InGaZnO₄ (amorphous, low density, 4.75 g/cm³), O atom (neighbours Ga at 1.78 Å (which has 4 O), Zn at 1.92 Å (4 O), Zn at 1.94 Å (3 O); 2.42 Å from the defect) at an O vacancy holding two H (charge +1; as two H on metals; the missing O was bonded to 1 In and 3 Zn; nearest metals Zn at 1.8 Å, In at 2.0 Å, Zn at 2.1 Å, Zn at 3.0 Å and Zn at 3.1 Å) by LAK on r2SCAN geometries (remark: a learned potential made the glass; the structure isn't a minimum in HSE06; this form is never the stable one in HSE06) => net s spin on the atom (in its PAW sphere) 0.004 electrons, net p spin on the atom (in its PAW sphere) 0.115 electrons